Computed values

crystal; case; method; remark; result
half-monolayer (2×1) phase of O in triply coordinated sites on W(110); "surface W atom (bonded to 2 O and 10 W, and to C of the adsorbate; 1.1 Å below the adsorbate-free surface's top heavy atom) beside the adsorbed product of the step ZnEt2 → ZnEt* + Et*, areal coverage of 0.88 per square nanometer"; r²SCAN ΔSCF on r²SCAN+rVV10 geometries; "its lab check passed, but had no case like this; the product may have lower forms"; "binding energy of the W 4f7/2 photoemission line (zero at the Fermi level, calibrated using one measured line) 31.88 eV; XPS chemical shift of W 4f7/2 from the substrate component 0.49 eV; initial-state W 4f7/2 chemical shift referenced to the substrate signal 0.58 eV; final-state relaxation term in BE(W 4f7/2) − BE(substrate W 4f7/2) -0.09 eV"
hydroxylated rutile SnO2(110) with 4.7 terminal and 4.7 bridging OH per nm²; "W atom (in F5W; bonded to 5 F, and to O of the surface) of the adsorbed product of the step O-H* + WF6 → O-WF5* + HF, areal coverage of 0.78 per square nanometer"; PBEsol ΔSCF on r²SCAN+rVV10 geometries; "its lab check passed, but had no case like this; its calibration, in a metal, may not carry over; the product may have lower forms; less sure, as electrons probably drifted into a level that the hole pulls down; functionals disagree widely; less sure for a transition metal in a compound"; binding energy Eb of the tungsten 4f7/2 level with respect to the vacuum level of the surface without adsorbates (calibrated to one measured line) 41.88 eV